According to MACE-MPA-0 (machine-learned potential), V4GaGeC2 (P-6m2) has an elastic constant C44 of 106.7 GPa, a Poisson's ratio (Hill average) of 0.273, a longitudinal speed of sound in a polycrystal of 6.832 km/s, a transverse speed of sound in a polycrystal of 3.816 km/s and an elastic Debye temperature of 554.7 K. At the PBEsol level, Sc2GeS4 (Fd-3m) shows an elastic constant C44 of 11.44 GPa, a Poisson's ratio (Hill average) of 0.408, a longitudinal speed of sound in a polycrystal of 4.948 km/s, a transverse speed of sound in a polycrystal of 1.953 km/s and an elastic Debye temperature of 236.1 K. At the PET-OMat-S (machine-learned potential) level, the U-Rh-Ga compound U2Rh2Ga (P4/mbm) shows an elastic constant C44 of 38.07 GPa, a Poisson's ratio (Hill average) of 0.398, a longitudinal speed of sound in a polycrystal of 3.607 km/s, a transverse speed of sound in a polycrystal of 1.484 km/s and an elastic Debye temperature of 185.1 K. At the PET-MAD-S 1.6 (machine-learned potential) level, the Hf-Nb-Mo compound Hf2NbMo3 (R-3m) shows an elastic constant C44 of 54.13 GPa, a Poisson's ratio (Hill average) of 0.337, a longitudinal speed of sound in a polycrystal of 4.764 km/s, a transverse speed of sound in a polycrystal of 2.363 km/s and an elastic Debye temperature of 299.2 K.